Simulation summary

Calculations on a bilayer of α-In2Se3 (fourfold side down) on α-In2Se3 (fourfold side up) midway between AcBbA BcCaB and AcBbA CaAbC stacking (strain: -1% biaxial, stacking order: bottom → top, anions: uppercase) with optB86b-vdW (remark: not checked against measurements; a layer's own planes slip at some shifts, so it may keep its form only by symmetry; sensitive to the choice of valence shells) yield a stacking energy relative to AcBbA BcCaB of 19.45 meV per unit cell and an interlayer separation measured between the facing planes of atoms of 3.187 Å.